Calculated properties

## I2Br (C2), ε_[100] = -0.5%, uniaxial
r2SCAN+D3(BJ) results
longest distance from I to its first shell of neighbours: 2.882 Å

## HMnOI (Pmc2_1), ε_biax = -3% in the (010) plane
DFT-r2SCAN results
longest distance from I to its first shell of neighbours: 3.042 Å
strain normal to the (010) plane: 2.178 %

## C8H20Cu2I2N4S4 (P-1)
r2SCAN+D3(BJ) results
longest distance from I to its first shell of neighbours: 2.639 Å

## CuAl2S3I (Cm), ε_[100] = +3%, uniaxial
DFT-HSE06 results
longest distance from I to its first shell of neighbours: 2.707 Å
mean transverse strain: -0.536 %